Computed values

We ran GLLB-SC on SrI₂ in Fm3̄m (biaxially strained by +3% in the (001) plane, cell otherwise fixed) (remark: doubtful) and found that its mean electron mass is 0.53 electron masses. When KLaSn₂O₆ in I4̄2m (under biaxial strain of -0.75% in the (001) plane) is calculated with PBEsol+D3, the mean electron mass is 0.29 electron masses. When Si₃TiO₈ in Cmmm is calculated with AM05+U, the mean electron mass is 0.63 electron masses. We ran PBEsol on ordered Sc₀.₇₅In₀.₂₅N in R3̄m and found that its mean electron mass is 0.42 electron masses.